Within HSE06 hybrid DFT, Li₂SiO₃ (dilithium metasilicate) [#20] is found to have a calculated direct band gap of 7.54 eV. Within HSE06 hybrid DFT, GaZrSe₃ [#156] is found to have a calculated direct band gap of 1.53 eV. Within r2SCAN meta-GGA, Na2Ca3Si3O10 [C2/c] is found to have a calculated direct band gap of 5.24 eV. CaBe2P2 [P-3m1] was studied in HSEsol, where its calculated direct band gap equals 2.13 eV, its volumetric mass density equals 2.54 g/cm^3 and its E_compound − E_competing phases equals -124 meV per atom. Within HSE06 hybrid DFT, Cs2Si2O3S2 [Cmc21] is found to have a calculated direct band gap of 5.04 eV. Within r²SCAN+U, LiV₂O₄ [#8] is found to have a calculated direct band gap of 0.30 eV. Within HSE06 hybrid DFT, AgAu₃O₄ [#2] is found to have a calculated direct band gap of 1.72 eV. ScCl3 [R-3] was studied in HSE06 hybrid DFT, where its calculated direct band gap equals 5.37 eV. NH₄Sn₂I₅ [#23] was studied in HSE06 hybrid DFT, where its calculated direct band gap equals 1.05 eV. Within r2SCAN meta-GGA, ZnPt(CN)₂ [#139] is found to have a calculated direct band gap of 0.69 eV. MnCrO4 [P2/c] was studied in r²SCANh, where its calculated direct band gap equals 1.50 eV and its volumetric mass density equals 5.21 g/cm^3. Hg2OCl [C2/c] was studied in HSE06 hybrid DFT, where its calculated direct band gap equals 2.83 eV, its volumetric mass density equals 8.92 g/cm^3 and its E_compound − E_competing phases equals 23 meV per atom. Measurements on it find a density of 9.31 g/cm³ (terlinguaite, X-ray). MoB₂O₆ [#3] was studied in HSE06 hybrid DFT, where its calculated direct band gap equals 4.01 eV. Ag₂SrSiTe₄ [#23] was studied in HSE06 hybrid DFT, where its calculated direct band gap equals 0.12 eV. Within HSE06 hybrid DFT, Na2SrCdAs2 [Pmc21] is found to have a calculated direct band gap of 0.67 eV. K₃Sr₂Y₃Se₈ [#6] was studied in HSE06 hybrid DFT, where its calculated direct band gap equals 2.09 eV.